When monoclinic Al2As2Ga3N3 [C2, monoclinic] is calculated with r2SCAN, the electron effective mass is 0.15 m_e.
We ran rVV10 on a free-standing 2D crystal of orthorhombic ordered GeS0.5Te0.5 [Pmc21, orthorhombic] (layer count 2) and found that its electron effective mass is 0.19 m_e.
We ran r2SCAN+D4 on trigonal CaMg5P4 [P-3m1, trigonal] and found that its electron effective mass is 0.44 m_e.
When hexagonal SeTe2Zn3 [P63mc, hexagonal] is calculated with LDA, the electron effective mass is 0.08 m_e.